Simulation summary

With r2SCAN, we obtain for rock-salt RbBr (Fm-3m) a cohesive energy of 3.02 eV/atom. Experiment gives it a cohesive energy of 141.6 kcal/mol (298 K).

Calculations on Li4GeS4 (Pnma) with r2SCAN yield a cohesive energy of 3.65 eV/atom.

Calculations on strontianite (SrCO3) (Pnma) with r2SCAN yield a cohesive energy of 6.05 eV/atom.

With r2SCAN, we obtain for ZrSi2 (Cmcm) a cohesive energy of 5.67 eV/atom.

With r2SCAN+rVV10, we obtain for wurtz-stannite AgCd2GaS4 a cohesive energy of 3.35 eV/atom.

Calculations on Laves phase CsBi2 (Fd-3m) with r2SCAN+rVV10 yield a cohesive energy of 2.36 eV/atom.

With diffusion Monte Carlo, we obtain for LiClO4 (Pnma) (at the r2SCAN geometry) a cohesive energy of 2.84 eV/atom.

Calculations on cubic Li2S (at the r2SCAN geometry) with AFQMC yield a cohesive energy of 3.65 eV/atom. Measurements on it find a cohesive energy of 247.9 kcal/mol (experimental atomization energy per formula unit).

Calculations on CeCu2Si2 (I4/mmm) with r2SCAN yield a cohesive energy of 4.84 eV/atom.

With r2SCAN+rVV10, we obtain for Sr2Nb2O7 (Cmc21) a cohesive energy of 6.65 eV/atom.

With diffusion Monte Carlo, we obtain for Na2O (Fm-3m) (on the r2SCAN structure) a cohesive energy of 3.02 eV/atom. In experiments on it, the cohesive energy is 881 kJ/mol (atomization energy of the solid, per formula unit).

With r2SCAN, we obtain for Gd2O3 (Ia-3) a cohesive energy of 7.03 eV/atom.

Calculations on barite (BaSO4) with r2SCAN+rVV10 yield a cohesive energy of 5.30 eV/atom. In experiments on it, the cohesive energy is 2929 kJ/mol, or 5.06 eV per atom (298.15 K, enthalpy of atomisation at 298 K).

Calculations on K2Mg(CO3)2 (R-3m) with r2SCAN+rVV10 yield a cohesive energy of 5.40 eV/atom.

Calculations on rocksalt CsF with r2SCAN yield a cohesive energy of 3.64 eV/atom. In the lab, it shows a cohesive energy of 171.5 kcal/mol.

With r2SCAN, we obtain for MnB4 (P2_1/c) a cohesive energy of 5.81 eV/atom.

Calculations on CsGdHgSe3 (Cmcm) with r2SCAN yield a cohesive energy of 3.57 eV/atom.

Calculations on MgAl2O4 spinel (Fd-3m) with r2SCAN+rVV10 yield a cohesive energy of 6.26 eV/atom. Experimentally, it has a cohesive energy of 6.101 eV per atom.

With r2SCAN, we obtain for half-Heusler HfCoSb a cohesive energy of 5.25 eV/atom.

With r2SCAN, we obtain for monoclinic MoO2 (P2_1/c) a cohesive energy of 5.87 eV/atom. As measured, MoO2 (P21/c) has a cohesive energy of 6.03 eV per atom (heats of formation).

With r2SCAN, we obtain for C15 RbBi2 a cohesive energy of 2.13 eV/atom.

With r2SCAN, we obtain for C15 GdIr2 a cohesive energy of 6.92 eV/atom.

Calculations on K2Ce(PO4)2 (I4_1/amd) with r2SCAN+rVV10 yield a cohesive energy of 5.59 eV/atom.

With r2SCAN, we obtain for BaZnP2O7 (P-1) a cohesive energy of 5.37 eV/atom.